Calculated properties

According to HISS, a Si dangling bond (backed by three Si) with added CH<sub>3</sub> near the HfO<sub>2</sub>/Si(001) interface (0.6 Å beneath the top (001) surface of Si in contact with HfO<sub>2</sub>, interface 1) (remark: one site in one model; the site was built around H, so may be tight; a lower structure may be missing; its depth differs with its charge; not checked against measurements) has a passivation reaction energy (negative if exothermic) exchanging atoms with graphite and H2 molecules (Fermi level at mid-gap of Si) of -1.09 eV and a passivation reaction energy (negative if exothermic) from CH4, releasing 1/2 H2 (Fermi level at mid-gap of Si) of 0.36 eV.